r2SCAN predicts that Ra2SmTaO6 (#225) has an εs of 42.5.
r2SCAN+rVV10 gives ordered TlTe0.5S1.5 (#62) a ρ of 5.44 g/cm3, an energy relative to the most stable decomposition products of 76 meV atom⁻¹ and a cohesive energy of 2.95 eV/atom.
r2SCAN+rVV10 gives Y3Te4 (Pm-3m) a cell volume per atom of 32.5 A^3/atom.
r2SCAN predicts that ordered KNaSe1.5S1.5 (#1) has a high-frequency dielectric constant of 5.44.
r2SCAN predicts that SrPt2Zn2 (#139) has a magnetization M of 0.00 μB/atom.
r2SCAN predicts that LiCoSi (#129) has a formation energy from the elements of -0.30 eV/atom.
r2SCAN gives LiPO2F2 (C2/m) a formation energy from the elements of -2.70 eV/atom.
r2SCAN predicts that ScMgRu2 (#225) has a formation energy from the elements of -0.15 eV/atom.
HSE06 gives TlCuO (#11) a magnetization M of 0.00 μB/atom.
r2SCAN+rVV10 gives NaTlIn2Se4 (#97) a calculated band gap of 2.24 eV.
r2SCAN predicts that ThMgH6 (#166) has a formation energy from the elements of -0.40 eV/atom.
r2SCAN predicts that MgPdSn (#189) has a width of the spectral range with hyperbolic behavior of 0.00 eV, a chroma C* of 2, a lightness L* of 81, an a* value of -1, a b* (yellowness/blueness) of 1 and a minimum plasma frequency over polarization directions of 4.69 eV.